{"compound": "low-density amorphous structure of InGaZnO₄ at 5.24 grams per cubic centimetre", "system": "Ga atom (bonded to 4 O; 3.56 Å from the defect) at an O vacancy holding one H (charge -1; as H on metal; the missing O was bonded to 1 Ga and 2 Zn; nearest metals Zn at 1.6 Å, Ga at 1.7 Å, Zn at 2.1 Å, Zn at 2.8 Å and Zn at 3.7 Å)", "method": "LAK on r2SCAN geometries", "remark": "such values missed their lab check; a learned potential made the glass; it may ionize in a larger cell; metals trap two of the electrons, and in HSE06 such forms are almost never as stable as charge +1", "⁷¹Ga QCC (C_Q) [MHz]": -8.4}